Within MACE-MPA-0 (machine-learned potential), Sn4CuAg4Au (Pm, monoclinic) (+2% biaxial strain in the (001) plane) is found to have a mean atomic volume of 22.2 Å^3/atom.
Within DFT-r2SCAN, Ga3NP2 (P3m1, trigonal) is found to have a stiffness matrix element C44 of 54.85 GPa, a Poisson's ratio νH in the Hill approximation of 0.263, an empirically estimated Vickers hardness of 8.823 GPa, an isotropic aggregate VP of 6.291 km/s, a polycrystalline transverse sound velocity of 3.570 km/s and a Debye characteristic temperature from elastic data of 457.7 K.
CdMnHf2C (P4/mmm, tetragonal) was studied in DFT (LDA), where its DOS within ~0.4 eV of EF equals 0.592 states/eV per atom.
Within DFT-r2SCAN, Mg2GeS4 (Fd-3m) is found to have a computed band-gap energy of 0.68 eV.